KBaAs (P6₃/mmc)
functional: DFT (PBEsol)
elastic constant C13: 12.34 GPa
elastic constant C33: 50.10 GPa
elastic constant C44: 21.71 GPa
Poisson's ratio (Hill average): 0.254
longitudinal speed of sound in a polycrystal: 3.450 km/s
transverse speed of sound in a polycrystal: 1.982 km/s

KAuF₆ (R-3)
functional: BEEF-vdW
elastic constant C13: 9.59 GPa
elastic constant C33: 42.75 GPa
elastic constant C44: 7.04 GPa
Poisson's ratio (Hill average): 0.293
longitudinal speed of sound in a polycrystal: 2.708 km/s
transverse speed of sound in a polycrystal: 1.465 km/s